{"formula": "surface reaction CH₃OH(ads) + Cl(ads) → CH₃O(ads) + HCl(ads) on Mo(321) bearing 7.2 preadsorbed Cl per nm²", "case": "surface cell area 1.11 nm²", "xc": "rev-vdW-DF2", "remark": "the barrier may be too high, as the path starts above the reactants' lowest state", "dTS(O-H), breaking bond [angstrom]": 1.41, "forming H-Cl bond distance at the TS [angstrom]": 1.43, "absolute value of the transition-state imaginary frequency, frozen slab [cm^-1]": 160, "total net Bader charge of the adsorbed species in the TS geometry [e]": -0.58, "ΔZPE‡ (forward) [eV]": -0.10}
{"formula": "elementary step CHOH* + * → HCO* + H* on Ni₂Al₃(101̄1) with Al termination", "xc": "rev-vdW-DF2", "dTS(O-H), breaking bond [angstrom]": 1.29, "absolute value of the transition-state imaginary frequency, frozen slab [cm^-1]": 1342, "total net Bader charge of the adsorbed species in the TS geometry [e]": -2.17, "ΔZPE‡ (forward) [eV]": -0.17}
{"formula": "CH₃CH₂OH(a) → CH₃CH₂O(a) + H(a) on the Rh(111) surface with a preadsorbed fluorine density of 9.9 atoms/nm²", "case": "surface cell area 1.01 nm²", "xc": "rev-vdW-DF2", "remark": "the barrier may be too high, as the path starts above the reactants' lowest state", "dTS(O-H), breaking bond [angstrom]": 1.64, "absolute value of the transition-state imaginary frequency, frozen slab [cm^-1]": 631, "total net Bader charge of the adsorbed species in the TS geometry [e]": -0.04, "ΔZPE‡ (forward) [eV]": -0.23}